Simulation summary

Task: estimate the HSE06-D3//r2SCAN+rVV10 result for HfCp(NMe2)3 adsorbed on Si(100)-(2×1), with one Cl on each dimer atom (coverage 0.85 per nm², intact) (remark: not checked against measurements; the gap nearly closes, so it's sensitive to the cell and method).
Answer: adsorption energy (negative if bound) -0.67 eV

Q: What does vdW-DF2 give for SiH₃(NiPr₂) on clean Ru(0001) (coverage 0.99 per nm², intact) (remark: the same calculation in r2SCAN+rVV10 missed its lab check; at best metastable, as a reacted form is lower in r2SCAN+rVV10)?
A: The adsorption energy (negative if bound) is -0.58 eV.

Task: estimate the RPBE-D3//r2SCAN+rVV10 result for N2O adsorbed on bare β-Si3N4(0001) (coverage 0.67 per nm², intact) (remark: not checked against measurements; the surface is metastable, as it has a lower form).
Answer: adsorption energy (negative if bound) -1.95 eV

Q: What does vdW-DF2 give for HexSH adsorbed on bare RuO2(110) (coverage 0.85 per nm², intact) (remark: the same calculation in r2SCAN+rVV10 missed its lab check; at best metastable, as a reacted form is lower in r2SCAN+rVV10)?
A: The adsorption energy (negative if bound) is -1.94 eV.

Task: estimate the r2SCAN+rVV10//rev-vdW-DF2 result for C₂H₄ adspecies on the Si termination of tetragonal WSi₂(112) (remark: the same calculation in rev-vdW-DF2 missed its lab check).
Answer: adsorption energy E_ads (negative = bound) -1.61 eV and E_f (vs. CH₄(g), H₂(g)) 1.00 eV

Task: estimate the RPBE//rev-vdW-DF2 result for MoOCl₄ on C₂H₅-precovered Mo(110) (3.6 C₂H₅/nm²) (1.12 nm² cell) (remark: the same calculation in rev-vdW-DF2 missed its lab check on clean surfaces; the layer rearranges into a higher form than its reference, and a lower one may exist; an adsorbed state may be short-lived; it may split as it lands).
Answer: adsorption energy E_ads (negative = bound) -2.85 eV and coverage-induced change in adsorption energy from the clean surface (positive if weaker) 1.03 eV

Q: What does vdW-DF2 give for H₂O on clean Pt(111) (coverage 0.94 per nm², intact) (remark: the same calculation in r2SCAN+rVV10 missed its lab check)?
A: The adsorption energy (negative if bound) is -0.28 eV.

Task: estimate the HSE06-D3//r2SCAN+rVV10 result for octafluorocyclobutane adsorbed on bare monoclinic ZrO2(-111) (coverage 0.75 per nm², intact) (remark: not checked against measurements).
Answer: adsorption energy (negative if bound) -0.52 eV